| formula | case | method | remark | energy change on moving the solute from a substitutional site in bulk Ru to the most stable segregation site [eV] |
|---|---|---|---|---|
| Ga at the (10-11)[1-210] symmetric tilt grain boundary in hcp Ru | one solute atom per 0.66 nm² | PBEsol | the same calculation in r2SCAN missed its lab check | -0.60 |
| interfacial Mn at coincident Ru(0001)/low-quartz SiO2(0001) (O-terminated) | one solute atom per 0.82 nm², matched at 13:4 surface cells, rotated by 13.9°, SiO2 strained by -0.9% and -0.9% | r2SCAN | not checked against measurements; an idealized interface, with no sites tried inside the SiO2 | -1.80 |